Simulation summary

a-MgAl2O4, one Ar atom, at one cell's bottleneck, in a ring of 3 Al, 3 Mg and 6 O atoms, centred 1.5 Å from the nearest atom of the undisturbed glass, closest contact Ar to Mg 2.57 Å / PBE0-D3(BJ) on r2SCAN+rVV10 geometries (remark: not checked against measurements; a learned potential made the glass; bonds of the glass change) / overall permeation barrier along the optimal minimum-energy path (MEP) through the glass, referenced to the isolated gas species 4.03 eV / overall diffusion barrier along the optimal minimum-energy path (MEP) through the glass, referenced to the lowest-energy site 2.64 eV
clean Mo(110) single-crystal surface, ordered monolayer of C6H6O (R-OH → RO* + ½ H2, R = phenyl) / BEEF-vdW on rev-vdW-DF2 geometries (remark: this kind of calculation missed its lab check; at one density or more, a ring has leant over, and binds through its carbons) / SAM packing density with the lowest energy per adsorbate (3.58 vs 4.09 vs 4.77) 4.77 molecules/nm²
the sublimation Ca2(C9H21N2O)2(hmds)2(s) → Ca2(C9H21N2O)2(hmds)2(g) (C9H21N2O has SMILES CCC([O-])(CN(C)C)CN(C)C), molecular crystal, space group Pbca, 4 formula units per primitive cell, hypothetical packing copied from the Sr analogue / rev-vdW-DF2 (remark: this method missed its lab check on differences between like compounds; this functional's sublimation energies depend on the pseudopotentials) / ΔE_sub (static, no vibrations) 195.2 kJ/mol / molar enthalpy of sublimation at T = 298 K, taken as the electronic sublimation energy minus 2RT 190.3 kJ/mol / E(unrelaxed isolated molecule) − E(crystal per molecule) 204.6 kJ/mol / energy change on relaxing an isolated molecule from its crystal geometry -9.3 kJ/mol
N_O-H complex near the a-SiO2/a-InGaZnO4 interface, in the amorphous SiO2, 1.3 Å away from interface 1 / r2SCAN (remark: one site in one model; not checked against measurements) / energy required to remove the H atom to a free neutral atom at fixed defect charge 0 4.89 eV / binding energy of H relative to a free H atom (positive if bound), Fermi level at the VBM of amorphous InGaZnO4 4.89 eV / Eb(H) at EF = midgap of a-InGaZnO4 (vs. free H atom, Eb > 0 means bound) 4.89 eV / energy required to remove the H atom to a free atom, with the Fermi level at the CBM of amorphous InGaZnO4 4.48 eV